At the r2SCAN meta-GGA level, an O atom (bonded to 1 In, 1 Ga and 2 Zn; 2.92 Å from the defect) at an O vacancy (charge 0; the missing O was bonded to 2 Ga and 1 Zn; nearest metals Zn at 1.6 Å, Ga at 1.8 Å, Ga at 1.8 Å, Zn at 3.2 Å and In at 3.4 Å) in amorphous InGaZnO4 generated with a cooling rate of 270 K/ps (remark: such values missed their lab check; a learned potential made the glass) shows a ¹⁷O QCC (C_Q) of -2.51 MHz and an asymmetry parameter η of the electric field gradient tensor of 0.61.